{"compound": "N5O2Zr5", "space_group": "C2/m", "system": "neutral V_Zr center (next to 5 N and 2 O), calculated in a cell of 36 atoms", "method": "optPBE-vdW", "electronic density of states near the Fermi level (within about 0.4 eV) [states/eV per atom]": 0.166}
{"compound": "B2CoMn2", "space_group": "Cmmm", "method": "DFT (r2SCAN)", "electronic density of states near the Fermi level (within about 0.4 eV) [states/eV per atom]": 0.410, "spin polarisation in the vicinity of the Fermi level [%]": 2.81, "largest atomic spin magnetic moment [μ_B]": 2.596}
{"compound": "ClHf4Pd4Te15", "space_group": "P3m1", "method": "hybrid DFT (HSE06)", "electronic density of states near the Fermi level (within about 0.4 eV) [states/eV per atom]": 0.256}
{"compound": "A15-type GeV3", "method": "DFT (LDA)", "electronic density of states near the Fermi level (within about 0.4 eV) [states/eV per atom]": 1.274}
{"compound": "Ni3Sn", "space_group": "P63/mmc", "system": "Li_Sn center, substituted fraction x = 1/6", "method": "HISS", "electronic density of states near the Fermi level (within about 0.4 eV) [states/eV per atom]": 0.455}
{"compound": "FePb2Rh4Zn", "space_group": "P4/mmm", "method": "hybrid DFT (HSE06)", "electronic density of states near the Fermi level (within about 0.4 eV) [states/eV per atom]": 0.309, "spin polarisation in the vicinity of the Fermi level [%]": -32.82, "largest atomic spin magnetic moment [μ_B]": 3.663}
{"compound": "Ca4In2O", "space_group": "I41/amd", "method": "r2SCAN+D3(BJ)", "electronic density of states near the Fermi level (within about 0.4 eV) [states/eV per atom]": 0.290}
{"compound": "C5Nb2Ti2W", "space_group": "R3m", "system": "neutral V_C center (next to 3 Nb and 3 Ti), calculated in a cell of 40 atoms", "method": "hybrid DFT (HSE06)", "electronic density of states near the Fermi level (within about 0.4 eV) [states/eV per atom]": 0.230}